Computed values

PET-MAD-S 1.6 (machine-learned potential) predicts that TaMoCN (space group P-3m1, no. 164) has an elastic constant C44 of 223.7 GPa, a ν_VRH of 0.251, a speed of sound (longitudinal, polycrystalline) of 6.501 km s⁻¹, a polycrystalline shear wave velocity of 3.750 km s⁻¹ and an elastic Debye temperature θD of 559.5 K.

MACE-MPA-0 (machine-learned potential) gives TiSn3S5Se3 (space group R3m, no. 160) an elastic constant C44 of 15.73 GPa, a ν_VRH of 0.253, a speed of sound (longitudinal, polycrystalline) of 3.538 km s⁻¹, a polycrystalline shear wave velocity of 2.036 km s⁻¹ and an elastic Debye temperature θD of 232.8 K.